DFT results

BaYB12 (Fm-3m, cubic), La_Ba, 1 out of 4 by HISS => DOS near EF (about ±0.4 eV) 0.079 states/eV per atom
Mo2C (P-31m), Si substituting for C (site 1 of 2), 1 in 9 by PBEsol => DOS near EF (about ±0.4 eV) 0.593 states/eV per atom
CaCo3B2 (P6/mmm, hexagonal), Lu_Ca, 1 out of 6 by TM => DOS near EF (about ±0.4 eV) 0.451 states/eV per atom
Nb5Al (C2/m, monoclinic), Ga_Al, 1 out of 4 by HSE06 => DOS near EF (about ±0.4 eV) 0.733 states/eV per atom
inverse Heusler Fe2CoGe by r2SCAN+rVV10 => DOS near EF (about ±0.4 eV) 0.608 states/eV per atom, spin polarization P close to the Fermi level -30.86 %, max. atomic spin moment ms 2.845 μB
SrPd6Sb4 (P-6m2, hexagonal), neutral Pd_Sb (9-fold site), calculated in a cell of 33 atoms by r2SCAN => DOS near EF (about ±0.4 eV) 0.506 states/eV per atom
NbW4CN4 (P3m1), O substituting for N (site 2 of 4), 1 in 16 by r2SCAN => DOS near EF (about ±0.4 eV) 0.300 states/eV per atom
HfCrAl4 (Pmma, orthorhombic), Sc_Hf, 25% Sc doping by PBEsol => DOS near EF (about ±0.4 eV) 0.581 states/eV per atom, spin polarization P close to the Fermi level -7.88 %, total spin magnetic moment of the cell 4.627 μB, max. atomic spin moment ms 1.291 μB
Ag15InSn4 (P4/mmm, tetragonal) by r2SCAN (remark: doubtful) => DOS near EF (about ±0.4 eV) 0.319 states/eV per atom
Sc3Ru2In3 (P31m, trigonal), neutral In_Sc, calculated in a cell of 24 atoms by HSE12s => DOS near EF (about ±0.4 eV) 0.514 states/eV per atom
MgLa2Sn9 (P4/mmm, tetragonal) by MS-PBEl => DOS near EF (about ±0.4 eV) 0.493 states/eV per atom
Y8C2Bi3Sb (Amm2, orthorhombic) by PBEsol => DOS near EF (about ±0.4 eV) 0.694 states/eV per atom, formation energy referenced to the I4/mmm phases of Y4CSb2 and Y4CBi2 1.246 meV per atom